DFT results

We ran r2SCAN on rhombohedral Pb$_2$Si$_3$C$_4$Ge (R3m) and found that its density of states N(E) averaged over approximately E$_F$ ± 0.2 eV is 0.173 states/eV per atom.
When cubic Si$_4$GeC$_3$ (P$\bar{4}$3m) (+2% biaxial strain parallel to (001)) is calculated with PBE (remark: doubtful), the density of states N(E) averaged over approximately E$_F$ ± 0.2 eV is 0.114 states/eV per atom.